{"formula": "Si(001)-(2×1)-H surface with the in-plane lattice strained +3.0% from its unstrained value", "case": "reaction SiCl2(g) + H* → SiHCl2* (insertion in a surface bond) at a surface Si atom, periodic surface cell, 2.51 nm²", "xc": "transition-state theory on HSE06-D3(BJ)//r2SCAN+rVV10", "remark": "not checked against measurements", "log k (base 10, s⁻¹) referenced to the adsorbed state, T = 800 °C": 8.7, "log k (base 10, s⁻¹) referenced to the adsorbed state, T = 1000 °C": 9.3}
{"formula": "amorphous SiO2 with a surface OH concentration of 4.1 per nm²", "case": "reaction O-H* + O-Ru(EtCp)* → (O)2Ru* + EtCpH (later ligand exchange; following O-H* + Ru(EtCp)(dmpd) → O-Ru(EtCp)* + Hdmpd; the grafted Ru is bonded to one O and one OH of the surface; dmpd = 2,4-dimethylpentadienyl), periodic surface cell, 1.45 nm²", "xc": "transition-state theory on ωB97M-V//r2SCAN+rVV10", "remark": "r2SCAN+rVV10 missed its lab check on barriers; a spin crossing wasn't calculated; may be largely strain; one patch of a glass that a learned potential made; the products lie above the transition state", "log k (base 10, s⁻¹), 100 °C": -3.1, "log k (base 10, s⁻¹), 200 °C": 0.3, "log k (base 10, s⁻¹), 300 °C": 2.5, "log k (base 10, s⁻¹), 400 °C": 4.0}
{"formula": "Si(001)-(2×1) with all other surface sites capped by H", "case": "reaction BH2* + H* → BH* + H2(g) (elimination from an adsorbed fragment; the group's H leaves with the other site's H) at the two atoms of one dimer (Ge-BH2 and Ge-H), periodic surface cell, 2.36 nm²", "xc": "transition-state theory on r2SCAN+rVV10", "remark": "not checked against measurements; other bonds change too; the surface rearranged as it relaxed", "base-10 logarithm of the rate constant (s⁻¹) at 400 °C, with the start of the path as the reference state": 3.1, "base-10 logarithm of the rate constant (s⁻¹) at 600 °C, with the start of the path as the reference state": 5.8, "base-10 logarithm of the rate constant (s⁻¹) at 800 °C, with the start of the path as the reference state": 7.5, "base-10 logarithm of the rate constant (s⁻¹) at 1000 °C, with the start of the path as the reference state": 8.7}